Calculated properties

[transition-state theory on r2SCAN+rVV10] α-cristobalite SiO2(101) with 4.9 single silanols per nm², reaction O-SiMe3* + SiH2Cl2 → O-SiH2Cl* + SiMe3Cl (inhibitor's displacement; following O-H* + SiMe3(NMe2) → O-SiMe3* + HNMe2; the grafted Si is bonded to one O of the surface), 1.63 nm² cell (remark: not checked against measurements): log10 of the rate constant of crossing the barrier in s⁻¹ (from the adsorbed state, 300 °C) = -8.9, log10 of the rate constant of crossing the barrier in s⁻¹ (from the adsorbed state, 400 °C) = -6.1
[transition-state theory on HSE06-D3(BJ)//r2SCAN+rVV10] clean silicon (001) surface with a 2×1 reconstruction, reaction Ge2H6(g) → GeH3* + GeH3* (dissociative adsorption; the two halves go to facing atoms of two dimer rows) at whichever two nearby dimer atoms give the lowest path (bare Si and bare Si), 2.36 nm² cell (remark: r2SCAN+rVV10 missed its lab check on barriers; a state with two lone dangling bonds may have a lower, spin-polarized form): log10 of the rate constant of crossing the barrier in s⁻¹ (from the adsorbed state, 800 °C) = 9.9, log10 of the rate constant of crossing the barrier in s⁻¹ (from the adsorbed state, 1000 °C) = 10.3
[transition-state theory on r2SCAN+rVV10] clean silicon (001) surface with a 2×1 reconstruction, reaction Si2H6(g) → Si2H5* + H* (dissociative adsorption; Si2H5 goes to the Ge atom and H to the Si atom) at the two atoms of one dimer (bare Si and bare Ge), 2.36 nm² cell (remark: this method missed its lab check on barriers): log10 of the rate constant of crossing the barrier in s⁻¹ (from the adsorbed state, 800 °C) = 10.4, log10 of the rate constant of crossing the barrier in s⁻¹ (from the adsorbed state, 1000 °C) = 10.6
[transition-state theory on RPBE//r2SCAN+rVV10] clean (101̄0)-oriented AlN surface, reaction Ga (adatom) + Al (top layer) → Ga (top layer) + Al (adatom) (an adatom's exchange into the top layer), 1.23 nm² cell (remark: not checked against measurements): log10 of the rate constant of crossing the barrier in s⁻¹ (1100 °C) = 3.6, log10 of the rate constant of crossing the barrier in s⁻¹ (1350 °C) = 4.9, log10 of the rate constant of crossing the barrier in s⁻¹ (1600 °C) = 5.9
[transition-state theory on HSE06-D3(BJ)//r2SCAN+rVV10] otherwise clean Ge(001)-2×1 with an in-plane strain of −1.5%, reaction Cl* + H* → HCl(g) (recombinative desorption) at neighbouring atoms of two dimers in one row (Ge-Cl and Ge-H), 2.48 nm² cell (remark: r2SCAN+rVV10 missed its lab check on barriers; the products lie above the transition state): log10 of the rate constant of crossing the barrier in s⁻¹ (300 °C) = 1.6, log10 of the rate constant of crossing the barrier in s⁻¹ (400 °C) = 3.2, log10 of the rate constant of crossing the barrier in s⁻¹ (500 °C) = 4.5
[transition-state theory on ωB97M-V//r2SCAN+rVV10] amorphous InGaZnO₄ with a surface OH concentration of 6.9 per nm², reaction O-ZrCl3* + H2O → O-ZrCl2(OH)* + HCl (co-reactant's ligand exchange; following O-H* + ZrCl4 → O-ZrCl3* + HCl; the grafted Zr is bonded to one O and one OH of the surface), 1.16 nm² cell (remark: r2SCAN+rVV10 missed its lab check on barriers; a higher saddle may lie on the way; one patch of a glass that a learned potential made; other bonds change too; the products lie above the transition state; the reference surface relaxed to a lower form): log10 of the rate constant of crossing the barrier in s⁻¹ (from the adsorbed state, 400 °C) = 6.5
[transition-state theory on RPBE//r2SCAN+rVV10] OH-terminated α-Al₂O₃(0001) with a bridging-OH coverage of 15.3 per nm², reaction O-H* + O-ZnEt* → (O)2Zn* + C2H6 (later ligand exchange; following O-H* + ZnEt2 → O-ZnEt* + C2H6; the grafted Zn is bonded to one O and two OH of the surface), 1.37 nm² cell (remark: r2SCAN+rVV10 missed its lab check on barriers): log10 of the rate constant of crossing the barrier in s⁻¹ (100 °C) = -8.5, log10 of the rate constant of crossing the barrier in s⁻¹ (200 °C) = -4.1, log10 of the rate constant of crossing the barrier in s⁻¹ (300 °C) = -1.1, log10 of the rate constant of crossing the barrier in s⁻¹ (400 °C) = 1.0
[transition-state theory on HSE06-D3(BJ)//r2SCAN+rVV10] hydroxylated bixbyite In₂O₃(111) (3.4 bridging OH nm⁻²), reaction O-H* + Hf(NEtMe)4 → O-Hf(NEtMe)3* + HNEtMe (first ligand exchange), 1.78 nm² cell (remark: r2SCAN+rVV10 missed its lab check on barriers; a barrierless path may exist; the products lie above the transition state): log10 of the rate constant of crossing the barrier in s⁻¹ (from the adsorbed state, 100 °C) = 11.8, log10 of the rate constant of crossing the barrier in s⁻¹ (from the adsorbed state, 200 °C) = 12.0
[transition-state theory on HSE06-D3(BJ)//r2SCAN+rVV10] β-Si₃N₄(0001) slab capped with 6.0 NH₂/nm² and 6.0 NH/nm², etch step (*N)2(*NH)HfF + HF(g) + H2O(g) → (*N)2HfF2···*NH2 + H2O(g) (HF adding across the Hf-N back bond (to *NH), with H2O as the proton's relay; Hf in place of the reacting Si atom; the site also has a dative bond to *NH), 1.50 nm² cell (remark: r2SCAN+rVV10 missed its lab check on barriers): log10 of the rate constant of crossing the barrier in s⁻¹ (from the adsorbed state, 25 °C) = 6.8, log10 of the rate constant of crossing the barrier in s⁻¹ (from the adsorbed state, 250 °C) = 9.6, log10 of the rate constant of crossing the barrier in s⁻¹ (from the adsorbed state, 600 °C) = 11.1
[transition-state theory on ωB97M-V//r2SCAN+rVV10] hydroxylated monoclinic HfO2(-111), with 2.3 terminal OH and 2.3 bridging OH per nm², reaction O-H* + (O)2Hf(NEtMe)2* → (O)3Hf(NEtMe)* + HNEtMe (later ligand exchange; following O-H* + Hf(NEtMe)4 → O-Hf(NEtMe)3* + HNEtMe and then O-H* + O-Hf(NEtMe)3* → (O)2Hf(NEtMe)2* + HNEtMe; the grafted Hf is bonded to three O of the surface), 1.31 nm² cell (remark: r2SCAN+rVV10 missed its lab check on barriers; a lower path may exist; the products lie above the transition state): log10 of the rate constant of crossing the barrier in s⁻¹ (100 °C) = -4.1, log10 of the rate constant of crossing the barrier in s⁻¹ (200 °C) = -0.6, log10 of the rate constant of crossing the barrier in s⁻¹ (300 °C) = 1.7, log10 of the rate constant of crossing the barrier in s⁻¹ (400 °C) = 3.4
[transition-state theory on RPBE//r2SCAN+rVV10] Ir(111) bearing 3.9 terrace F per nm², etch step *IrF4 + *F → IrF5(g) (the Ir is an adatom, and takes F from the terrace), 1.02 nm² cell (remark: not checked against measurements; the products lie above the transition state): log10 of the rate constant of crossing the barrier in s⁻¹ (25 °C) = 2.7, log10 of the rate constant of crossing the barrier in s⁻¹ (250 °C) = 7.2, log10 of the rate constant of crossing the barrier in s⁻¹ (600 °C) = 9.6
[transition-state theory on r2SCAN+rVV10] RuAl(110) with 1.0 Cl per nm² on its terrace, etch step *Al + *Cl → AlCl(g) (the Al is an adatom, and takes Cl from the terrace), 1.00 nm² cell (remark: not checked against measurements; r2SCAN+rVV10's magnetism here may be an artefact; the products lie above the transition state): log10 of the rate constant of crossing the barrier in s⁻¹ (25 °C) = 5.1, log10 of the rate constant of crossing the barrier in s⁻¹ (250 °C) = 8.6, log10 of the rate constant of crossing the barrier in s⁻¹ (600 °C) = 10.4